DFT results

We ran r2SCAN on Sc3VC3 (Cmcm) and found that its minimum vanadium–carbon bond distance d_min is 1.87 angstrom and its minimum scandium–carbon bond distance d_min is 2.29 angstrom.